We ran revTPSS on cubic CoCu in #221 (remark: doubtful: it includes the strain energy of another functional's geometry) and found that its formation energy is 0.3 eV per atom. We ran GLLB-SC on orthorhombic GeH₃Cl in #36 (at p = 1 GPa) and found that its conduction-band effective mass is 0.60 m_0.